DFT results

At the r2SCAN meta-GGA level, BaCo2F6 (space group P-31m) shows a largest spin moment on one atom of 2.763 μB and a median energy of the optical transitions of 13.28 eV.